Calculated properties

Crystal; Symmetry; Case; Method; Remark; Result
YTiAu₂Ge₂; P3m1; -; DFT (PBEsol); -; E_form -0.6 eV/atom
Y4P3Sb; Cmmm; on the lattice of Y4As3Sb; hybrid DFT (HSE06); -; average DOS within approximately ±0.2 eV of the Fermi level 0.055 states/eV per atom
CoSi; P63/mmc; -; DFT (r2SCAN); -; average volume per atom 12 Å^3/atom
TiNbS₃Se; Cm; -; optB86b-vdW; -; average DOS within approximately ±0.2 eV of the Fermi level 0.471 states/eV per atom
Sb₂S₂Te; R3̄m; biaxial ε_∥ = -0.75%, (0001) plane; r2SCAN+D4; -; average volume per atom 27 Å^3/atom
L12 Pt3Ag; Pm-3m; -1% uniaxial strain along [110]; hybrid DFT (HSE06); -; min. optical phonon freq. at Γ (imag. as negative) 124.5 1/cm
V₃Zn; Pm3̄n; -; MACE-MPA-0 (machine-learned potential); without LO-TO splitting; ω_max(Γ) 170 1/cm
Y₂SiSe; P4/mmm; at the lattice parameters of Sc₂SiSe; DFT (PBEsol); -; "ρλ perpendicular to the c-axis 27.80 10⁻¹⁶ Ω m²; out-of-plane (c-axis) ρλ product 24.61 10⁻¹⁶ Ω m²"
CuPd₂In₃; P4/mmm; -; r2SCAN+SOC; -; average volume per atom 17 Å^3/atom
Hf3TiP4; P3m1; at 5 GPa; hybrid DFT (HSE06); -; computed band gap 0.0 eV
TiCoGe; P6₃/mmc; -; HISS; doubtful: a missing or small moment may come from starting with too little spin, or none; average DOS within approximately ±0.2 eV of the Fermi level 0.399 states/eV per atom
Zn₂Cd₂SSeTe₂; Fmm2; -; revPBE0; -; K_0 48 GPa